Calculated properties

Task: estimate the r2SCAN+rVV10 result for the (112) surface of Cu2AuPS4 [I-42m].
Answer: surface energy σ 0.48 J/m2

Q: What does HSE give for monoclinic Cs2SiSb2 [#15]?
A: The calculated Eg^dir is 1.59 eV and the calculated band gap including spin-orbit coupling is 1.24 eV.

Q: What does r²SCAN give for monoclinic RbSr2Mo2O8(OH)·H2O [#8]?
A: The magnetic moment per atom is 0.00 μ_B/atom.

Task: estimate the r²SCAN result for Sr3Nb7O14 [P-6] (no spin).
Answer: calculated band gap Eg 0.00 eV

Task: estimate the r2SCAN+rVV10 result for orthorhombic Sc2InTe4 [#63].
Answer: formation energy per atom -1.07 eV atom⁻¹

Q: What does r²SCAN give for orthorhombic Sc2Ir3Ga [#65]?
A: The G-modulus is 83 GPa and the Young's modulus is 218 GPa.

Task: estimate the HSE result for ilmenite-type MnGeO3.
Answer: magnetic moment per atom 0.00 μ_B/atom

Task: estimate the PBEsol, at the excited state's structure result for monoclinic Ca2Gd4Al7Si3O23N [#5].
Answer: energy gap from the Ce³⁺ 5d level up to the bottom of the conduction band 0.59 eV